Computed values

GFN1-xTB (tight binding) run on ordered Sn₀.₆₂₅Si₀.₃₇₅ (space group #215) finished: highest zone-centre vibration of the computed cell = 354.7 cm⁻¹, energy of mixing from Si and Sn in the Fd-3m structure = 147.5 meV/atom
r2SCAN+D3(BJ) run on stishovite (SiO₂), (100) face, 8.5 Å thick film finished: electron affinity = 3.78 eV; vs measured: SiO2 (amorphous): electron affinity 0.9 eV (298 K)
LDA run on ordered In₀.₇₅Al₀.₂₅As₀.₂₅P₀.₅Sb₀.₂₅ (space group #46) finished: energy of formation = -0.22 eV/atom
PBEsol run on PdNi (space group C2/m), (001) surface, 4.3 Å film finished: surface energy = 2.11 J/m2